Computed values

At the r²SCAN+rVV10//rev-vdW-DF2 level, CH3C(CH2)CH3* on Al-terminated θ-CuAl2(001) (remark: the same calculation in rev-vdW-DF2 missed its lab check on binding energies) shows an adsorption free energy in the harmonic approximation at 200 °C and 10 Pa of 0.15 eV, an adsorption free energy in the harmonic approximation at 300 °C and 10 Pa of 0.42 eV and an adsorption free energy in the harmonic approximation at 400 °C and 10 Pa of 0.69 eV.